First-principles data

| crystal | case | theory | remark | electron Schottky barrier height shift, doped minus undoped [eV] |
|---|---|---|---|---|
| interfacial indium impurity on germanium lattice sites, NiGe(212) on Ge(001) | 0.78×10¹⁴ cm⁻² | DFT (r2SCAN) | the Fermi level reaches a band edge; an idealized interface; this method failed its lab check | 0.00 |